hybrid DFT (HSE06) predicts that rhombohedral scandium carbodiimide (space group R-3c) has a calculated band gap of 4.67 eV.
DFT (r2SCAN) gives chalcopyrite CuBSe2 (space group I-42d) a binding energy of a hydrogen-like donor of 63.4 meV, an orbital radius of a hydrogen-like donor of 11.4 Å and a static permittivity that screens a point charge of 9.9.
r2SCAN+rVV10 gives the (2-11) surface of CaYSi2Te6 (space group P-1) a work function of 5.40 eV.
DFT (r2SCAN) gives a (111)-oriented orthorhombic HfRh surface (space group Cmcm) a surface energy of 1.85 J/m².
r2SCAN+rVV10 gives trigonal MgInAsTe (space group P3m1) a shear modulus of 19 GPa and a Young's modulus of 51 GPa.
DFT (r2SCAN) predicts that Hf8Al2Pb2N5 (space group P-3m1) has a formation energy of -1.20 eV per atom.
RPBE gives a (101)-oriented orthorhombic Yb2MgMnCo4Ni surface (space group Imma) an adsorption energy of N by RPBE of -0.91 eV.
DFT (r2SCAN) gives tetragonal Co6GeSi (space group I41/amd) a formation energy of -0.13 eV per atom.
DFT (r2SCAN) gives tetragonal PdCu2Zn (space group P4/mmm) a density of 9.72 g/cm³, an energy above competing phases of 24 meV/atom, a cohesive energy of 3.61 eV/atom and a states at Fermi level of 0.20 per eV per atom.
hybrid DFT (HSE06) predicts that tetragonal Mg29Ga2Te32 (space group P-42m) has a calculated band gap of 1.79 eV.
r2SCAN+rVV10 predicts that Al2(CO3)3 (space group P63/m) has a volume of 12.2 Å³ per atom.
DFT (r2SCAN) predicts that a (1-10)-oriented triclinic Ni6V2O9 surface (space group P-1) has a surface energy of 1.28 J/m².
DFT (r2SCAN) gives rhombohedral Be4Si3BC3N (space group R3m) a magnetic moment of 0.00 μB per atom.
DFT (r2SCAN) predicts that Fe4GaGe (space group P-62m) has a volume of 15.4 Å³ per atom.
r2SCAN+rVV10 predicts that ScIrO4 (space group P21/c) has a formation energy of -2.10 eV per atom.
Experiment gives SrO2 (I4/mmm) a formation enthalpy of -153.6 kcal/mol (298 K). r2SCAN0 gives SrO2 (space group I4/mmm) a formation energy of -2.06 eV per atom.
r2SCANh predicts that Sr16Ti6IrTaO32 (space group P4/mmm) has a volume of 13.7 Å³ per atom.
hybrid DFT (HSE06) gives orthorhombic Cs2PtTe2 (space group Immm) a calculated band gap of 1.77 eV.
r2SCAN+U predicts that tetragonal V13O16 (space group I-42m) has a magnetic moment of 0.08 μB per atom.
In the lab, GeO2 (rutile, P42/mnm) shows a band gap of 4.68 eV. In the lab, GeO2 (tetragonal, P42/mnm) shows a density of 6.3 g/cm³. hybrid DFT (HSE06) gives orthorhombic germania (space group Fddd) a calculated least direct gap of 5.40 eV, a density of 4.12 g/cm³ and an energy above competing phases of 39 meV/atom.
r2SCAN+rVV10 predicts that rhombohedral cadmium chloride (space group R-3m) has a bulk modulus of 24 GPa.
DFT (r2SCAN) predicts that a (02-21)-oriented rhombohedral PmAl3 surface (space group R-3m) has a work function of 3.81 eV.
r2SCAN+rVV10 predicts that the (10-1) surface of Rh4GeSbAs2 (space group Pm) has a surface energy of 1.46 J/m².
DFT (r2SCAN) gives Sr2Al7Ge (space group P4/mmm) a density of 3.29 g/cm³, an energy above competing phases of 40 meV/atom, a cohesive energy of 3.54 eV/atom and a states at Fermi level of 0.27 per eV per atom.
r2SCAN+rVV10 gives NH4Mo3S6·NH3 (space group P-1) a shear modulus of 20 GPa and a Young's modulus of 53 GPa.
DD-RSH-CAM with spin-orbit coupling gives tetragonal BaCuMgInSe4 (space group I-4) a calculated excess of the least direct gap over the band gap by DD-RSH-CAM of 0.31 eV.
DFT (r2SCAN) gives tetragonal CaSc2Pt3 (space group P4/mmm) a bulk modulus of 111 GPa.
r2SCAN+U predicts that gamma-ferric oxyhydroxide (space group Cmc21) has a shear modulus of 51 GPa and a Young's modulus of 130 GPa.
When Sc2S3 (Fddd) is measured, the density is 2.917 g/cm³ (x-ray). r2SCAN+D4 predicts that rhombohedral scandium(III) sulfide (space group R-3m) has a density of 2.89 g/cm³ and an energy above competing phases of 76 meV/atom.
RPBE predicts that a (100)-oriented tetragonal Y4RhSe3 surface (space group I4/mmm) has an adsorption energy of N by RPBE of -0.65 eV.
DFT (r2SCAN) predicts that a (11-1)-oriented triclinic Cu3O4 surface (space group P-1) has a surface energy of 0.55 J/m².
DFT (r2SCAN) gives trigonal Tl2Ga4O9 (space group P3c1) a binding energy of a hydrogen-like donor of 8.8 meV, an orbital radius of a hydrogen-like donor of 44.6 Å and a static permittivity that screens a point charge of 18.4.